Computed values

monoclinic C4Cl6Ge2O4Ru (P21/c) (under 3 GPa) was studied in rVV10 (remark: doubtful), where its electron effective mass m* equals 3.23 m_e. Within r2SCAN, HP-clinoenstatite MgSiO3 (shear strain of +5.4% between the [001] and [010] directions) is found to have an electron effective mass m* of 0.42 m_e. Within PBEsol, Ge2Bi2Se5 (Cm) (remark: doubtful: the gap is so narrow that the bands may be inverted) is found to have an electron effective mass m* of 0.13 m_e. orthorhombic YAlGeO5 (Pbam) was studied in PBEsol, where its electron effective mass m* equals 0.45 m_e. tetragonal K2SrTa2O7 (I4/mmm) was studied in PBEsol, where its electron effective mass m* equals 0.42 m_e. Within HSE06, tetragonal Cs2CuBrCl6 (I4/mmm) (shear strain of +3% between the [001] and [100] directions) is found to have an electron effective mass m* of 0.64 m_e. Within TASK, monoclinic LaY4ScO9 (Cm) is found to have an electron effective mass m* of 1.46 m_e. Rb2LaSbTe3S (Pm) was studied in HSE06 (remark: doubtful), where its electron effective mass m* equals 0.31 m_e. monoclinic Cs2BaPb2Te4 (C2/m) (shear strain of +1.2% between the [001] and [010] directions) was studied in LDA, where its electron effective mass m* equals 0.26 m_e. tetragonal InAsS4 (I-4) was studied in r2SCAN, where its electron effective mass m* equals 0.88 m_e. Within AK13, rhombohedral InGa5BP7 (R3m) (remark: doubtful: the gap is so narrow that the bands may be inverted) is found to have an electron effective mass m* of 0.24 m_e. Within HSE06+D3, tetragonal SbOBr (P4/nmm) ((001) plane strained biaxially by +1.5%) is found to have an electron effective mass m* of 0.35 m_e.